Within HSE06 ΔSCF on r2SCAN+rVV10 geometries, an F atom (bonded to C, and to Al of the surface) of intact adsorbed CHF3 on a-Al2O3 with F coverage of 7.2 nm⁻² (coverage 0.90 per nm²) (remark: its lab check passed, but had no case like this; one small patch, and a learned potential made the glass; the surface is metastable, as it has a lower form) is found to have a F 1s core-level binding energy (CLBE, from the surface's pre-adsorption vacuum level, aligned to one measured peak) of 694.92 eV.